DFT results

compound  space group  functional  result
Ge2 Li2 S5  Pmm2, #25  r²SCAN+rVV10  shear modulus 13 GPa; Young's modulus 35 GPa
In3 Li3 Pd2 Pt2 Sn1 Ti4  Cm, #8  r²SCAN+rVV10  net magnetic moment 0.00 μB per atom
NF₃·HF  Cm, #8  HSE06  calculated band gap 8.22 eV
Bi1 O6 Sn1 Ti1 Tl1  R3m, #160  r²SCAN  calculated least direct gap 2.26 eV